DFT results

## triclinic Ba3Sb2S7 (space group P1)
r2SCAN+rVV10 results
modulus of rigidity: 12 GPa
modulus of elasticity in tension: 31 GPa